MACE-MPA-0 (machine-learned potential) run on Ti5Cr (Cmmm) finished: shear modulus (Hill average) = 42.78 GPa, Young's modulus (Hill average) = 115.3 GPa, Poisson's ratio (Hill average) = 0.347, longitudinal speed of sound in a polycrystal = 6.022 km/s, transverse speed of sound in a polycrystal = 2.912 km/s, elastic Debye temperature = 386.9 K
PET-OMat-S (machine-learned potential) run on orthorhombic Rb4Al3InGa2 (Imm2, orthorhombic) finished: shear modulus (Hill average) = 12.55 GPa, Young's modulus (Hill average) = 30.41 GPa, highest zone-centre vibration of the computed cell = 370.6 cm⁻¹, energy of mixing from Rb4Al5In and Rb4InGa5 in the Imm2 structure = -16.98 meV/atom, Poisson's ratio (Hill average) = 0.212, longitudinal speed of sound in a polycrystal = 3.176 km/s
DFT (PBEsol) run on Ra2SH2 (I4/mmm) finished: shear modulus (Hill average) = 16.36 GPa, Young's modulus (Hill average) = 42.91 GPa, elastic constant C11 = 75.73 GPa, elastic constant C12 = 14.27 GPa, elastic constant C13 = 21.26 GPa, elastic constant C33 = 77.09 GPa
PBE0 run on HfTiO4 (I41md) finished: shear modulus (Hill average) = 109.0 GPa, Young's modulus (Hill average) = 282.4 GPa, energy of mixing from TiO2 and HfO2 in the P42/mnm structure = 25.46 meV/atom, Poisson's ratio (Hill average) = 0.295, longitudinal speed of sound in a polycrystal = 7.303 km/s, transverse speed of sound in a polycrystal = 3.938 km/s
MACE-MPA-0 (machine-learned potential) run on monoclinic Zr2Ta3Si4 (P21/c, monoclinic) finished: shear modulus (Hill average) = 112.6 GPa, Young's modulus (Hill average) = 282.7 GPa, Poisson's ratio (Hill average) = 0.256, longitudinal speed of sound in a polycrystal = 6.109 km/s, transverse speed of sound in a polycrystal = 3.500 km/s, elastic Debye temperature = 451.8 K
PET-OMat-S (machine-learned potential) run on trigonal Y3PS2 (P-3m1, trigonal) finished: shear modulus (Hill average) = 47.67 GPa, Young's modulus (Hill average) = 121.1 GPa, elastic constant C11 = 149.7 GPa, elastic constant C12 = 47.35 GPa, elastic constant C13 = 67.35 GPa, elastic constant C33 = 125.7 GPa
PET-MAD-S 1.6 (machine-learned potential) run on triclinic Cu2Ag2Al3 (P1, triclinic) finished: shear modulus (Hill average) = 27.38 GPa, Young's modulus (Hill average) = 74.98 GPa, highest zone-centre vibration of the computed cell = 316.8 cm⁻¹, energy of mixing from Ag4Al3 and Cu4Al3 in the R3 structure = 32.61 meV/atom, Poisson's ratio (Hill average) = 0.369, longitudinal speed of sound in a polycrystal = 4.406 km/s
PET-MAD-S 1.6 (machine-learned potential) run on Y2PdAg (P4/mmm) finished: shear modulus (Hill average) = 27.84 GPa, Young's modulus (Hill average) = 73.86 GPa, elastic constant C11 = 108.3 GPa, elastic constant C12 = 53.84 GPa, elastic constant C13 = 52.50 GPa, elastic constant C33 = 104.8 GPa
MACE-MPA-0 (machine-learned potential) run on tetragonal Pd4Te (P-421c, tetragonal) finished: shear modulus (Hill average) = 26.66 GPa, Young's modulus (Hill average) = 74.77 GPa, elastic constant C11 = 161.9 GPa, elastic constant C12 = 114.2 GPa, elastic constant C13 = 115.4 GPa, elastic constant C33 = 139.3 GPa
DFT (PBEsol) run on monoclinic VSn2O6 (C2/m, monoclinic) finished: shear modulus (Hill average) = 57.35 GPa, Young's modulus (Hill average) = 151.1 GPa, highest zone-centre vibration of the computed cell = 749.1 cm⁻¹, largest spin moment on one atom = 0.843 μB, energy of mixing from SnO2 and VO2 in the C2/m structure = 58.73 meV/atom, Poisson's ratio (Hill average) = 0.318
MACE-MPA-0 (machine-learned potential) run on monoclinic CaP2 (P21/m, monoclinic) finished: shear modulus (Hill average) = 30.90 GPa, Young's modulus (Hill average) = 77.30 GPa, Poisson's ratio (Hill average) = 0.251, longitudinal speed of sound in a polycrystal = 5.816 km/s, transverse speed of sound in a polycrystal = 3.354 km/s, elastic Debye temperature = 404.7 K
MACE-MPA-0 (machine-learned potential) run on tetragonal Ba2Pb2TaNb3O12 (I4mm, tetragonal) finished: shear modulus (Hill average) = 58.20 GPa, Young's modulus (Hill average) = 156.4 GPa, highest zone-centre vibration of the computed cell = 608.5 cm⁻¹, energy of mixing from BaPbTa2O6 and BaPbNb2O6 in the P4/mmm structure = -4.715 meV/atom, Poisson's ratio (Hill average) = 0.344, longitudinal speed of sound in a polycrystal = 5.568 km/s
SevenNet-l3i5 (machine-learned potential) run on tetragonal MgAlFe2Ni4C2 (I4/mmm, tetragonal) finished: shear modulus (Hill average) = 64.46 GPa, Young's modulus (Hill average) = 172.7 GPa, highest zone-centre vibration of the computed cell = 671.0 cm⁻¹, energy of mixing from MgFeNi2C and AlFeNi2C in the P4/mmm structure = -0.486 meV/atom, Poisson's ratio (Hill average) = 0.340, longitudinal speed of sound in a polycrystal = 6.463 km/s
SevenNet-0 (machine-learned potential) run on Zr3TiAu4In8 (I4/mmm) finished: shear modulus (Hill average) = 13.52 GPa, Young's modulus (Hill average) = 38.58 GPa, highest zone-centre vibration of the computed cell = 161.3 cm⁻¹, energy of mixing from TiAuIn2 and ZrAuIn2 in the P4/mmm structure = 1.020 meV/atom, Poisson's ratio (Hill average) = 0.427, longitudinal speed of sound in a polycrystal = 3.260 km/s
PET-MAD-S 1.6 (machine-learned potential) run on cubic Mg6BiSbN (F-43m, cubic) finished: shear modulus (Hill average) = 21.62 GPa, Young's modulus (Hill average) = 57.25 GPa, highest zone-centre vibration of the computed cell = 434.7 cm⁻¹, energy of mixing from Mg6Bi2N and Mg6Sb2N in the Fm-3m structure = 1.684 meV/atom, Poisson's ratio (Hill average) = 0.324, longitudinal speed of sound in a polycrystal = 4.272 km/s
PET-OMat-S (machine-learned potential) run on rhombohedral VMo2C2 (R-3m, rhombohedral) finished: shear modulus (Hill average) = 115.0 GPa, Young's modulus (Hill average) = 300.9 GPa, elastic constant C11 = 455.1 GPa, elastic constant C12 = 146.3 GPa, elastic constant C13 = 191.0 GPa, elastic constant C33 = 387.7 GPa
DFT (PBEsol) run on monoclinic K5RbAu2Br4 (C2, monoclinic) finished: shear modulus (Hill average) = 6.96 GPa, Young's modulus (Hill average) = 17.91 GPa, highest zone-centre vibration of the computed cell = 133.2 cm⁻¹, energy of mixing from Rb3AuBr2 and K3AuBr2 in the Immm structure = 1.554 meV/atom, Poisson's ratio (Hill average) = 0.287, longitudinal speed of sound in a polycrystal = 2.480 km/s
PET-OMat-S (machine-learned potential) run on hexagonal V2IrC (P63/mmc, hexagonal) finished: shear modulus (Hill average) = 139.1 GPa, Young's modulus (Hill average) = 354.8 GPa, elastic constant C11 = 455.6 GPa, elastic constant C12 = 141.0 GPa, elastic constant C13 = 168.8 GPa, elastic constant C33 = 502.9 GPa
MACE-MPA-0 (machine-learned potential) run on monoclinic Fe2Ru3Co4Ni (Pm, monoclinic) finished: shear modulus (Hill average) = 76.38 GPa, Young's modulus (Hill average) = 204.6 GPa, highest zone-centre vibration of the computed cell = 265.8 cm⁻¹, Poisson's ratio (Hill average) = 0.340, longitudinal speed of sound in a polycrystal = 5.681 km/s, transverse speed of sound in a polycrystal = 2.800 km/s
MACE-MPA-0 (machine-learned potential) run on tetragonal Mg6AgAl (I4/mmm, tetragonal) finished: shear modulus (Hill average) = 17.66 GPa, Young's modulus (Hill average) = 46.50 GPa, elastic constant C11 = 63.15 GPa, elastic constant C12 = 25.08 GPa, elastic constant C13 = 37.94 GPa, elastic constant C33 = 53.04 GPa
DFT-LDA run on CsRbNaYCl6 (F-43m) finished: shear modulus (Hill average) = 13.99 GPa, Young's modulus (Hill average) = 36.04 GPa, highest zone-centre vibration of the computed cell = 309.6 cm⁻¹, Poisson's ratio (Hill average) = 0.288, longitudinal speed of sound in a polycrystal = 3.799 km/s, transverse speed of sound in a polycrystal = 2.073 km/s
PET-OMat-S (machine-learned potential) run on hexagonal Zr6AlAs2 (P-62m, hexagonal) finished: shear modulus (Hill average) = 51.47 GPa, Young's modulus (Hill average) = 134.1 GPa, elastic constant C11 = 186.5 GPa, elastic constant C12 = 90.17 GPa, elastic constant C13 = 82.56 GPa, elastic constant C33 = 145.7 GPa
SevenNet-l3i5 (machine-learned potential) run on rhombohedral Ti2MnCo6As6 (R-3, rhombohedral) finished: shear modulus (Hill average) = 20.31 GPa, Young's modulus (Hill average) = 57.09 GPa, highest zone-centre vibration of the computed cell = 279.4 cm⁻¹, energy of mixing from TiCo2As2 and MnCo2As2 in the P-3m1 structure = -14.85 meV/atom, Poisson's ratio (Hill average) = 0.406, longitudinal speed of sound in a polycrystal = 4.181 km/s
PET-OMAD-S (machine-learned potential) run on trigonal Hf3Zr4TiN8 (P3m1, trigonal) finished: shear modulus (Hill average) = 145.6 GPa, Young's modulus (Hill average) = 362.9 GPa, elastic constant C11 = 443.7 GPa, elastic constant C12 = 150.1 GPa, elastic constant C13 = 122.1 GPa, elastic constant C33 = 472.2 GPa